DFT results

According to r2SCAN, monoclinic K₂AcLaO₄ (P2/m, no. 10) has a mean distance from the O site to its 6 nearest neighbours of 2.700 Å.